Computed values

Formula	Space group	System	Method	Remark	Result	measured
cubic ordered Na<sub>3</sub>OBr<sub>0.5</sub>Cl<sub>0.5</sub>	Fm-3m	-	GGA-PBEsol	-	mean electronic dielectric constant ε<sub>∞</sub> 3.096; mean long-wavelength refractive index 1.760; refractive index difference n<sub>e</sub> − n<sub>o</sub> 0.000	-
cubic AsIn	F-43m	neutral point defect v<sub>As</sub>, 32 atoms/cell	HSE03	-	calculated width of the largest electronic gap close to E<sub>F</sub> 0.714 eV; calculated HOMO-LUMO energy gap ΔE<sub>HL</sub> 0.000 eV; largest local magnetic moment (spin contribution) 0.025 μB	undoped AsIn (sphalerite, F-43m): band gap = 0.36 eV (at Γ)
La2AlGaO6	C2/m	-	PBE+D3	doubtful	hole effective mass (harmonic mean over directions) 1.496 m₀	-
monoclinic ordered W<sub>0.8</sub>Mo<sub>0.2</sub>	C2/m	-	EAM (force field)	-	V/N 15.9 A^3/atom	-
orthorhombic Na<sub>2</sub>O<sub>4</sub>Se	Fddd	neutral point defect Na<sub>i</sub>, pure-element reservoirs, 28-atom supercell	SCAN	doubtful: it includes the strain energy of another functional's geometry	E<sub>form</sub> -0.11 eV	-
HfZrTiN3	Imm2	(010) surface, 8.9 Å film	GGA-PBEsol	-	electronic density of states near the Fermi level (within about 0.2 eV) 0.448 states/eV per atom	-
(11-20) rhombohedral ordered Mg<sub>0.5</sub>Zn<sub>0.5</sub>O surface	R3m	9.7 Å thick film	HSE	-	E<sub>vac</sub> − E<sub>VBM</sub> 6.61 eV	-
α-Sn	-	-	r²SCAN	-	electronic density of states near the Fermi level (within about 0.4 eV) 0.055 states/eV per atom	-
Al2PAs	P3m1	(11-20) surface, 5.9 Å film	PET-MAD-S 1.6 (machine-learned potential)	-	surface energy 0.86 J m-2	-
(010) β-NaFeO2-type MgN<sub>2</sub>Si surface	-	13.0 Å thick film	PET-OMat-S+D3(BJ) (machine-learned potential)	-	surface energy 2.44 J m-2	-
(11-20) rhombohedral ordered Sn<sub>0.5</sub>Ge<sub>0.5</sub>Se<sub>0.5</sub>Te<sub>0.5</sub> surface	R3m	8.3 Å thick film	GGA-PBEsol	-	conduction band minimum below the vacuum level 4.11 eV	-
monoclinic Pb<sub>3</sub>S<sub>2</sub>Se<sub>3</sub>Sn<sub>2</sub>	Cm	-	PET-OMat-S (machine-learned potential)	-	V/N 28.3 A^3/atom	-
monoclinic ordered Al<sub>0.5</sub>In<sub>1.5</sub>O<sub>3</sub>	Cm	-	GGA-PBE	-	mass per unit volume 6.092 g/cc; average distance from each atom to its closest neighbor 2.010 Å; lattice parameter a 12.23 Å; lattice parameter b 3.253 Å; c lattice constant 6.629 Å; angle between the a and c axes of the conventional cell 105.0 deg	-
Mg2TiSiO6	R3	Bi substituting for Si, 1 in 4	r²SCAN	-	M<sub>tot</sub> per cell 1 μB; largest local magnetic moment (spin contribution) 0.143 μB	-
(001) orthorhombic AgCl<sub>2</sub>Cs surface	-	11.6 Å thick film	PBE+D4	-	conduction band minimum below the vacuum level 2.76 eV	-
trigonal AlAsGa<sub>2</sub>P<sub>2</sub>	P3m1	point defect Si<sub>Al</sub>, substitution level 1/4	GGA-PBEsol	doubtful	substitution energy 1.47 eV	-
rhombohedral BiLi<sub>2</sub>O<sub>6</sub>Sb	R3	-	vdW-DF-cx	-	G<sub>H</sub> 34.15 GPa; Young's modulus E in the Hill approximation 88.53 GPa; highest phonon frequency at q = 0 for the cell used in the calculation 572.5 cm-1; ΔH<sub>mix</sub> relative to LiBiO<sub>3</sub> (R-3) and LiSbO<sub>3</sub> (R-3) 2.173 meV atom⁻¹; polycrystalline Poisson's ratio ν (Hill average) 0.296; isotropic aggregate V<sub>P</sub> 4.444 km/s	-
Hf2Zr2Se5Te3	Pm	sheet, 2 layers	optB88-vdW	doubtful	WF 5.07 eV	-
NiSb2	Pnnm	(010) surface, 12.8 Å film	MACE-MPA-0 (machine-learned potential)	-	surface energy 0.60 J m-2	-
(101) tetragonal CuO surface	P4<sub>2</sub>/mmc	10.1 Å thick film	r²SCAN	doubtful: it includes the strain energy of another functional's geometry	surface energy 0.81 J m-2	-
orthorhombic AgCu<sub>2</sub>Sn	Cmcm	-	LDA	doubtful: it includes the strain energy of another functional's geometry	heat of formation 0.07 eV per atom	-
B2 FeCo	Pm-3m	(110) surface, 9.9 Å film	EAM (force field)	-	surface energy 1.76 J m-2	-
tetragonal ordered KTa<sub>0.5</sub>Nb<sub>0.5</sub>O<sub>3</sub>	P4/mmm	-	GGA-PBE	-	mass per unit volume 5.702 g/cc; average distance from each atom to its closest neighbor 2.179 Å; lattice parameter a 5.693 Å; c lattice constant 4.025 Å; average distance between K and its 12 nearest neighbours 2.847 Å	-
HfZr	P-6m2	Sc substituting for Zr, 1 in 18	GGA-PBE	-	lattice parameter a 3.220 Å; c lattice constant 5.116 Å; avg. dopant–NN distance (12 neighbors) 3.191 Å; relative change in volume per atom -0.034 %	-
tetragonal Al<sub>3</sub>Ru<sub>2</sub>	I4/mmm	point defect Ga<sub>Al</sub> (next to 6 Al and 8 Ru), substitution level 1/15	MACE-MPA-0 (machine-learned potential)	-	substitution energy 0.72 eV	-
(010) orthorhombic ordered W<sub>0.5</sub>Mo<sub>0.5</sub> surface	Cmmm	6.7 Å thick film	GGA-PBEsol	-	WF 4.87 eV	-
(0001) beta-N<sub>4</sub>Si<sub>3</sub> surface	-	7.3 Å thick film	rev-vdW-DF2	-	conduction band minimum below the vacuum level 4.05 eV	N4Si3 (amorphous): electron affinity = 2.1 eV
(001) monoclinic GeSiTi surface	C2/c	10.7 Å thick film	r²SCAN	-	WF 3.88 eV	-
tetragonal NbO<sub>8</sub>Rb<sub>3</sub>	I-42m	point defect N<sub>O</sub> (site 1 of 2), substitution level 1/16	vdW-DF2	-	M<sub>tot</sub> per cell 1 μB; largest local magnetic moment (spin contribution) 0.693 μB	-
ordered In<sub>0.25</sub>Ga<sub>0.75</sub>S	-	ultrathin sheet	GGA-PBE	-	heat of formation -0.62 eV per atom	-
cubic ordered Hf<sub>0.75</sub>Zr<sub>0.25</sub>N	Pm-3m	-	LDA	doubtful: it includes the strain energy of another functional's geometry	heat of formation -2.15 eV per atom	-
(010) monoclinic Al<sub>3</sub>As<sub>3</sub>GaIn<sub>2</sub>P<sub>3</sub> surface	Cm	6.1 Å thick film	WC	-	E<sub>vac</sub> − E<sub>VBM</sub> 5.16 eV	-